Within r2SCAN meta-GGA, an O atom (bonded to 3 Ga; 2.73 Å from the defect) at an O vacancy (charge 0; the missing O was bonded to 1 In, 2 Ga and 1 Zn; nearest metals In at 1.6 Å, Zn at 2.0 Å, Ga at 2.3 Å, Ga at 2.5 Å and Ga at 2.8 Å) in InGaZnO4 in the amorphous phase (remark: such values missed their lab check; a learned potential made the glass) is found to have a ¹⁷O NMR quadrupolar coupling parameter C_Q of 5.63 MHz and a ηQ of 0.23.